Al2Si2O7 (C2/c) (at 600 K) was studied in r2SCAN, where its lattice thermal conductivity along the a axis within a single 100 nm grain equals 6.2 W/m-K, its b-axis lattice thermal conductivity of a single 100 nm grain equals 6.4 W/m-K and its lattice thermal conductivity along the c axis within a single 100 nm grain equals 7.0 W/m-K.
aluminum monoselenide (#12) (600 K) was studied in r2SCAN+rVV10, where its lattice thermal conductivity along the a axis within a single 100 nm grain equals 0.75 W/m-K, its b-axis lattice thermal conductivity of a single 100 nm grain equals 5.5 W/m-K and its lattice thermal conductivity along the c axis within a single 100 nm grain equals 1.0 W/m-K.
Within r2SCAN, Li$_2$ZrTeO$_6$ (#146) (600 K) is found to have a lattice thermal conductivity along the a axis within a single 100 nm grain of 3.1 W/m-K, a b-axis lattice thermal conductivity of a single 100 nm grain of 3.1 W/m-K and a lattice thermal conductivity along the c axis within a single 100 nm grain of 3.3 W/m-K.
Within r2SCAN+U, NiPtGeO$_6$ (#163) (300 K) (remark: metallic, and in good metals electrons carry most of the heat; the lattice part leaves out scattering by electrons, so may be too high) is found to have a lattice thermal conductivity along the a axis within a single 100 nm grain of 8.3 W/m-K, a b-axis lattice thermal conductivity of a single 100 nm grain of 8.3 W/m-K and a lattice thermal conductivity along the c axis within a single 100 nm grain of 4.6 W/m-K.